When Fm-3m Xe(111) on Fm-3m Na2Se(111) is calculated with r²SCAN+rVV10 with HSE06 band edges, the valence band offset ΔEv (positive if lower in Na2Se) is -3.60 eV and the conduction band offset ΔEc (positive if lower in Na2Se) is 0.421 eV.

When a cubic HfN(100) contact to rhombohedral NaTlO2(10-11) is calculated with r²SCAN+rVV10 with HSE06 band edges (remark: this method failed a lab check: a barrier's change between two metals on one substrate), the n-type Schottky barrier height is -0.0235 eV and the p-type Schottky barrier height is 1.85 eV.